Ca$_4$Cu$_3$AgTe$_4$F$_4$ [I$\bar{4}$2m]
functional: DFT-r2SCAN
energy of mixing ΔE$_{mix}$ (reference states: CaCuTeF and CaAgTeF, both in space group P4/nmm): 12.93 meV/atom

tetragonal Ca₂CuAgTe₂F₂ [P-4m2]
functional: WC
remark: doubtful: it includes the strain energy of another functional's geometry
energy of mixing ΔE$_{mix}$ (reference states: CaCuTeF and CaAgTeF, both in space group P4/nmm): 20.43 meV/atom